Ac1 Cu1 O6 Te1 in No. 149, (11$\bar{2}$0) slab, 5.2 Å thick by DFT (PBEsol) → maximum site-projected spin moment 0.000 μB
stannite Cu2ZnGeSe4 in I-42m, V substituting for Cu, 1 in 8 by r2SCAN meta-GGA → a-axis length 5.630 angstrom, c 11.24 angstrom, average nearest-neighbor distance at the 4-coordinate dopant site 2.471 angstrom, ΔV/V (per-atom volumes) 2.265 %
Mg2 Tl1 in No. 189, (10$\bar{1}$0) slab, 7.0 Å thick by rVV10+SOC (remark: doubtful) → average DOS within approximately ±0.2 eV of the Fermi level 0.393 states/eV per atom
Mg3 N1 Zn1 in No. 221 by HSE12s → bulk modulus B$_0$ 76 GPa
Ga1 Na1 Te2 in No. 122 by MACE-MPA-0 (machine-learned potential) → G$_{VRH}$ 7.26 GPa, E$_{VRH}$ 19.45 GPa, elastic constant C$_{11}$ 40.33 GPa, elastic constant C$_{12}$ 13.52 GPa, elastic constant C$_{13}$ 16.59 GPa, elastic constant C$_{33}$ 19.38 GPa
Ga2 In3 N8 Sc3 in No. 8, neutral $\mathrm{In_{Ga}}$ (5-fold site), cell size N$_{atoms}$ = 48 by HSE06 hybrid DFT → calculated widest gap in the density of states around E$_F$ 2.303 eV, calculated HOMO-LUMO energy gap ΔE$_{HL}$ 2.303 eV
Hf2 N1 in No. 164, (11$\bar{2}$0) slab, 14.4 Å thick by HSE06 hybrid DFT → average DOS within approximately ±0.2 eV of the Fermi level 0.457 states/eV per atom
La2YIn3Te6 in C2/m, (010) surface, 13.3 Å film by HSE06 hybrid DFT → ionization potential (IP) 3.92 eV
CaZrO3 in Cmcm, (010) surface, 5.2 Å film by r²SCAN+D3(BJ) → electron affinity χ 1.07 eV
Pd6 Pt1 Rh1 in No. 123, neutral $\mathrm{V_{Rh}}$, cell size N$_{atoms}$ = 32 by HSE06 hybrid DFT → average DOS within approximately ±0.4 eV of the Fermi level 1.194 states/eV per atom
Pt2CuAl3 in P-4m2, neutral Al vacancy (next to 5 Al, 1 Cu and 4 Pt), 24-atom cell, from the pure elements by r²SCAN+SOC (remark: doubtful: it includes the strain energy of another functional's geometry) → formation enthalpy 2.77 eV
As1 Cr3 Cu2 S8 in No. 166, neutral $\mathrm{As_{Cr}}$, cell size N$_{atoms}$ = 28 by HISS → total spin magnetic moment of the cell 12.99 μB, maximum site-projected spin moment 2.866 μB